Computed values

* Ag₃As₂O₇ [C2/c], (111)-oriented surface: DFT (r2SCAN) (remark: perhaps lowered by a distortion) γ_surf 0.47 J/m^2
* Sr4GeP4 [P-43n], (211) surface: DFT (r2SCAN) (remark: may be polar) γ_surf 0.97 J/m^2
* LiHTeO₄ [Pc], (010)-oriented surface: r2SCAN+rVV10 γ_surf 0.59 J/m^2
* Ta₄CN₃ [R3m], (101̄1)-oriented surface: DFT (r2SCAN) γ_surf 2.64 J/m^2
* AgSc(CO3)2 [R-3], (0001) surface, another cut: r2SCAN+rVV10 (remark: may be polar) γ_surf 1.04 J/m^2
* Sr₂VO₄I [Pbcm], (011)-oriented surface: DFT (r2SCAN) γ_surf 0.45 J/m^2
* Yb3SiO [Pnma], (210) surface: r2SCAN+rVV10 γ_surf 1.38 J/m^2
* Li₂MgGeSe₄ [I4̄2m], (112)-oriented surface: r2SCAN+rVV10 γ_surf 0.63 J/m^2